{"formula": "bare AlN(10-10)", "case": "band of the antisymmetric N-C stretch of CH3 bonded to N (one mode per cell) at the reacting site after the step SiMe3(NMe2) → SiMe3* + NMe2*, 0.9 nm² per periodic cell", "xc": "rev-vdW-DF2", "remark": "not checked against measurements; the product may have lower forms", "IR band intensity per simulation cell (electric field along the surface normal) [km/mol]": 0.2}
{"formula": "unpassivated hexagonal La2O3(0001)", "case": "etch step *OH + *OH → *O + H2O(g) (H2O forming from OH and a neighbouring OH; once the site has reacted with 2 HCl), A_cell = 1.20 nm²", "xc": "HSE06-D3(BJ)//r2SCAN+rVV10", "remark": "the initial surface may have a lower form", "computed Eg of the thin slab before reaction, surface states included [eV]": 5.04, "position of the slab's highest filled level prior to reaction, with the vacuum level set to zero [eV]": -6.57, "lowest unoccupied orbital energy of the initial slab on the absolute vacuum scale [eV]": -1.53}
{"formula": "single Co adatom on 2 ML pseudomorphic Ni/Co(0001)", "xc": "RPBE", "remark": "the same calculation in r2SCAN+rVV10 missed its lab check on metal adatoms; the added element's arrangement is assumed", "adsorption energy referenced to the isolated gas-phase atom (negative if bound) [eV]": -3.200}
{"formula": "amorphous oxide of Ga and Zn in the atomic ratio 1:5", "case": "Ga atom (bonded to 4 O; 3.43 Å from the defect) (the higher in coupling of 2 such) at interstitial H (charge -1; as a hydroxyl; nearest metals Ga at 2.3 Å, Zn at 2.6 Å, Zn at 2.7 Å, Ga at 2.7 Å and Ga at 3.4 Å)", "xc": "HSE06 on r2SCAN geometries", "remark": "such values missed their lab check; a learned potential made the glass; metals trap two of the electrons, and in HSE06 such forms are almost never as stable as charge +1", "⁷¹Ga quadrupole coupling constant (C_Q) [MHz]": 12.2}